Calculated properties

Within DFT (LDA), a (001)-oriented Sc3GeTe2 surface (space group Fddd) (12.0 Å thick layer) (remark: doubtful: it includes the strain energy of another functional's geometry) is found to have a surface formation energy of 1.5 J/m2.
Within DFT (r2SCAN), a (110)-oriented ZnRuZr2 surface (space group P4/mmm) (6.9 Å thick layer) is found to have a workfunction of 4.0 eV.
The (001) surface of Mg2Y6C (space group C2/m) (11.4 Å film) was studied in DFT (r2SCAN) (remark: doubtful: it includes the strain energy of another functional's geometry), where its surface formation energy equals 1.1 J/m2.
NiPrON (space group Pmmm) was studied in DFT (PBEsol), where its V/N equals 12 Å³/atom.